First-principles data

Formula & Symmetry & System & Functional & Remark & D(E) averaged from about 0.2 eV below to about 0.2 eV above E$_{F}$ [states/eV per atom] \\
\hline
AuPt$_2$Te$_6$ & P$\bar{3}$1m, No. 162 & - & DFT-LDA & - & 0.468 \\
Zr$_{4}$Te$_{5}$S & C2/m, #12 & biaxially strained by -3% in the (010) plane & DFT (PBEsol) & doubtful & 0.361 \\